compound	symmetry	functional	bulk modulus B [GPa]	observed
CdGa4O12Sc2Ti	P-1	r2SCAN	152	-
Mg-Ru compound MgRu	P4/nmm	r2SCAN	90	-
chromium iridium tantalum oxide Cr5IrTa6O24	P2/m	r2SCAN+U	240	-
lanthanum cobalt silicide LaCo9Si4	I4/mcm	r2SCAN	191	-
LaYO2	R-3m	PBEsol	104	-
calcium palladium antimonide Ca2Pd2Sb	Immm	PBEsol	75	-
cesium scandium telluride CsSc18Te21	P-62m	r2SCAN+rVV10	32	-
MoZn2Al5	P3	r2SCAN	119	-
Br4GeRb2	Pnma	r2SCAN	11	-
CdMgS4Si	I-4	r2SCAN+rVV10	39	-
tungsten oxide WO3	R3c	r2SCAN+U	42	WO3 (P21/c): bulk modulus = 27 GPa
strontium rhodium silicide SrRh4Si3	P4/mmm	r2SCAN	100	-